DFT results

Task: estimate the r2SCAN+rVV10 result for a H interstitial in ordered AlSb0.75As0.25 (P-43m) (atomically ordered alloy).
Answer: distance from the H atom to its nearest neighbour, As (charge +1) 1.54 Å and distance from the H atom to its nearest neighbour, Al (charge -1) 1.80 Å